DFT results

TaCo (Pm-3m) was studied in DFT-PBE (remark: not the ground state), where its avg. Fermi velocity vF equals 3.047 10⁵ m/s, its spin polarization near EF equals 15.04 % and its largest atomic spin magnetic moment equals 1.442 Bohr magnetons.